TiMnRu2 (P4/mmm, no. 123) / r2SCAN / formation energy -0.5 eV per atom
CaMg2NAs (P4/mmm, no. 123) / SCAN+rVV10 / formation energy -1.0 eV per atom
NaAlSe2 (C2, no. 5) / SCAN (remark: doubtful: it includes the strain energy of another functional's geometry) / formation energy -1.2 eV per atom
Ni2CuZn4 (I4/mmm) / AM05 / formation energy -0.1 eV per atom
LiRuBr4 (I-4) / HSE06 / formation energy -0.7 eV per atom
ordered Mg0.25Cd0.75Te (Amm2, no. 38) / r2SCAN / formation energy -0.7 eV per atom
Y2AgC (R-3m) / PBEsol / formation energy -0.3 eV per atom
tantalum arsenide (I4_1md, no. 109) / r2SCAN / formation energy -0.6 eV per atom
GeSi5 (C2/m, no. 12) / optB88-vdW / formation energy 0.0 eV per atom
ordered Cd0.2Zn0.8S0.8Se0.2 (R3m, no. 160) / vdW-DF3-opt2 (remark: doubtful: it includes the strain energy of another functional's geometry) / formation energy -0.8 eV per atom
In3AlNSb3 (Cm, no. 8) / LDA (remark: doubtful: it includes the strain energy of another functional's geometry) / formation energy -0.1 eV per atom
InGa5TlSb7 (R3m, no. 160) / r2SCAN / formation energy -0.2 eV per atom
LaPtAsO (P4/nmm, no. 129) / r2SCAN / formation energy -2.0 eV per atom
Ta2WSi6 (C222, no. 21) / HSE06 / formation energy -0.5 eV per atom
NbHfTaC3 (Imm2, no. 44) / MS-B86bl / formation energy -0.7 eV per atom
Mg2ZnO3 (Immm, no. 71) / r2SCAN / formation energy -2.1 eV per atom
ringwoodite (magnesium orthosilicate) / r2SCAN / formation energy -3.0 eV per atom [observed: formation enthalpy -512 kcal/mol (spinel, 298 K)]
Na4CdN2 (R-3m, no. 166) / PBEsol / formation energy 0.1 eV per atom
BaCaMgTe3 (Cmcm, no. 63) / r2SCAN+D3(BJ)-ATM (remark: doubtful: it includes the strain energy of another functional's geometry) / formation energy -1.7 eV per atom
Ba2Zn3 (R-3m, no. 166) / BEEF-vdW / formation energy -0.2 eV per atom
LaAu2Pb2 (I4/mmm, no. 139) / PBEsol / formation energy -0.3 eV per atom
Ca3Ag2Ga (P4/mmm) / MACE-MPA-0 (machine-learned potential) / formation energy -0.4 eV per atom
NbPt (Pmma, no. 51) / PET-OMat-S (machine-learned potential) / formation energy -0.6 eV per atom
NaAlSbH (P63mc) / PET-OMat-S (machine-learned potential) / formation energy -0.3 eV per atom